According to PBEsol, CuSn [P6_3/mmc] (at the lattice parameters of AuSn) has a mean distance to the nearest neighbour of 2.816 Å and a mean distance from the Cu site to its 8 nearest neighbours of 2.838 Å.

According to r2SCAN, a sheet of InGaSSe (-1% biaxial strain in its plane) has a mean distance to the nearest neighbour of 2.439 Å, a height between the outermost atoms of 5.205 Å, a shortest distance from S to its first shell of neighbours of 2.347 Å and a longest distance from S to its first shell of neighbours of 2.546 Å.

According to r2SCAN, Bi2BrCd2IS4 [Cm] ((001) in-plane biaxial strain of +3.6%, no out-of-plane cell relaxation) has a mean distance to the nearest neighbour of 2.654 Å, a shortest distance from Cd to its first shell of neighbours of 2.571 Å and a longest distance from Cd to its first shell of neighbours of 2.995 Å.

According to PBEsol, scandium monocarbide (ScC) [Fm-3m] (at the lattice parameters of NbC) has a mean distance to the nearest neighbour of 2.224 Å and a mean distance from the Sc site to its 6 nearest neighbours of 2.224 Å.

At the PBEsol level, MgZnO2 [Pm] (+2.25% shear strain between [001] and [010]) shows a mean distance to the nearest neighbour of 1.969 Å, a shortest distance from Zn to its first shell of neighbours of 1.969 Å and a longest distance from Zn to its first shell of neighbours of 1.987 Å.

At the rev-vdW-DF2 level, AsB3N2 [C2/m] (at the lattice parameters of B3N2P) shows a mean distance to the nearest neighbour of 1.554 Å and a mean distance from the As site to its 3 nearest neighbours of 2.129 Å.

At the PBEsol level, Ga2GeTe4 [I-4m2] (at the lattice parameters of GeSb2Te4) shows a mean distance to the nearest neighbour of 2.870 Å and a mean distance from the Ga site to its 6 nearest neighbours of 2.957 Å.

According to PBEsol, GeNi6Si [P4/mmm] ((001) in-plane biaxial strain of +2%, no out-of-plane cell relaxation) has a mean distance to the nearest neighbour of 2.477 Å, a shortest distance from Si to its first shell of neighbours of 2.462 Å and a longest distance from Si to its first shell of neighbours of 2.520 Å.

According to r2SCAN, GeSiW [Cm] (-4.5% strain along [010], no Poisson relaxation) has a mean distance to the nearest neighbour of 2.589 Å, a shortest distance from Si to its first shell of neighbours of 2.553 Å and a longest distance from Si to its first shell of neighbours of 2.727 Å.

At the r2SCAN level, Cd3S8Zn5 [P3m1] (+3% strain along [1-100], no Poisson relaxation) shows a mean distance to the nearest neighbour of 2.403 Å, a shortest distance from Zn to its first shell of neighbours of 2.341 Å and a longest distance from Zn to its first shell of neighbours of 2.426 Å.

According to PBE, an isolated sheet of Hf2S5Se3Zr2 (biaxially strained in plane by -1.5%) has a mean distance to the nearest neighbour of 2.577 Å, a height between the outermost atoms of 3.304 Å, a shortest distance from Hf to its first shell of neighbours of 2.536 Å and a longest distance from Hf to its first shell of neighbours of 2.685 Å.

According to PBEsol, titanium carbide (TiC) [P6_3/mmc] (at the lattice parameters of TiN) has a mean distance to the nearest neighbour of 2.123 Å and a mean distance from the C site to its 6 nearest neighbours of 2.130 Å.

According to PBE, Fe2Mn [Fmmm] ((010) in-plane biaxial strain of +1.6%, no out-of-plane cell relaxation) has a mean distance to the nearest neighbour of 2.445 Å, a shortest distance from Fe to its first shell of neighbours of 2.445 Å and a longest distance from Fe to its first shell of neighbours of 2.507 Å.

At the PBE level, alpha-tellurium dioxide (remark: doubtful) shows a mean distance to the nearest neighbour of 1.912 Å.

According to PBE, rutile germanium dioxide [P4_2/mnm] (applied [100]–[001] shear of +2.25%) has a mean distance to the nearest neighbour of 1.889 Å, a shortest distance from Ge to its first shell of neighbours of 1.889 Å and a longest distance from Ge to its first shell of neighbours of 1.948 Å.

At the PBEsol level, Ge2HfTi [Pmma] ((001) in-plane biaxial strain of +3.6%, no out-of-plane cell relaxation) shows a mean distance to the nearest neighbour of 2.772 Å, a shortest distance from Ge to its first shell of neighbours of 2.772 Å and a longest distance from Ge to its first shell of neighbours of 3.135 Å.

At the PBE level, Cl2CsIn [Cmcm] (at the lattice parameters of CsAgCl2) shows a mean distance to the nearest neighbour of 2.942 Å and a mean distance from the In site to its 5 nearest neighbours of 2.953 Å.

According to PBE, an isolated sheet of InSbSe3 has a mean distance to the nearest neighbour of 2.788 Å, a height between the outermost atoms of 6.597 Å, a lattice constant a of 4.046 Å and a mean distance from the In site to its 6 nearest neighbours of 2.829 Å.

According to PBEsol, an isolated sheet of tungsten ditelluride (WTe2) (uniaxial strain of -0.8% in the sheet plane, transverse to the shortest primitive vector) has a mean distance to the nearest neighbour of 2.703 Å, a height between the outermost atoms of 3.631 Å, a shortest distance from W to its first shell of neighbours of 2.703 Å, a longest distance from W to its first shell of neighbours of 2.708 Å and a transverse strain in the plane of 0.123 %.

At the PBE level, HfSi4Ti3 [P2_1/m] ((001) in-plane biaxial strain of +3%, no out-of-plane cell relaxation) shows a mean distance to the nearest neighbour of 2.554 Å, a shortest distance from Si to its first shell of neighbours of 2.431 Å and a longest distance from Si to its first shell of neighbours of 2.896 Å.

At the PBE level, Al2B3N4P [Imm2] (applied [001]–[100] shear of +1.12%) shows a mean distance to the nearest neighbour of 1.754 Å, a shortest distance from B to its first shell of neighbours of 1.670 Å and a longest distance from B to its first shell of neighbours of 1.900 Å.

At the PBEsol level, GeSi3 [Pmn2_1] ((010) in-plane biaxial strain of +3%, no out-of-plane cell relaxation) shows a mean distance to the nearest neighbour of 2.396 Å, a shortest distance from Ge to its first shell of neighbours of 2.432 Å and a longest distance from Ge to its first shell of neighbours of 2.451 Å.

According to PBE, Al2BiLaO6 [P-3m1] (at the lattice parameters of LaLuAl2O6) has a mean distance to the nearest neighbour of 1.934 Å and a mean distance from the Bi site to its 6 nearest neighbours of 2.328 Å.

At the PBEsol level, a sheet of NbSe2 (+3.6% biaxial strain in its plane) shows a mean distance to the nearest neighbour of 2.617 Å, a height between the outermost atoms of 3.264 Å, a shortest distance from Nb to its first shell of neighbours of 2.617 Å and a longest distance from Nb to its first shell of neighbours of 2.617 Å.